Calculated properties

| compound | system | functional | mean Born charge of magnesium [e] | mean Born charge of zirconium [e] | mean Born charge of oxygen [e] |
|---|---|---|---|---|---|
| tetragonal (P42/nmc) ZrO2 with Mg on 3.12% of the cation sites, compensating vacancies on 1.56% of the O sites and uncompensated vacancies on 1.56% of the O sites | stress-free, one quasi-random Zr31MgO62 cell | r2SCAN+rVV10 | 2.34 | 5.36 | -2.72 |